compound, space group, system, method, result
Y2Al3Si, Pmm2, -, r2SCAN, magnetic moment 0.0 Bohr magnetons per atom
LiBaN, Pnma, (100) surface, r2SCAN, ionization energy 1.6 eV